DFT results

crystal	space group	theory	volume [Å³/atom]
monoclinic Sn₅Si₃C₄Ge₄	Cm	PET-MAD-S 1.6 (machine-learned potential)	19.0